First-principles data

clean Mo(110) surface, surface Mo atom (bonded to 10 Mo, and to C and Pt of the adsorbate; level with the adsorbate-free surface's top heavy atom) beside intact adsorbed Pt(MeCp)Me3, adsorbed at a surface density of 0.89 × 10¹⁴ per cm²; r2SCAN+rVV10 (remark: partly dissociated, with a bond stretched by over 18%); shortest bond length Mo-Mo: 2.62 Å; longest bond length Mo-Mo: 3.34 Å; bond length Mo-C (to the adsorbate): 2.54 Å; bond length Mo-Pt (to the adsorbate): 2.70 Å